DFT results

interstitial H near the interface of SiO2 on the polar faces of GaN (4.8 Å into the GaN from interface 2, the N face, (000-1), of GaN against SiO2, bonded to 1 N at charge +1, bonded to 3 Ga at charge -1) was studied in HISS (remark: one site in one model; one charge is only metastable; the same calculation in HSE06 missed its lab check), where its +1/0 CTL relative to the GaN VBM equals 4.19 eV.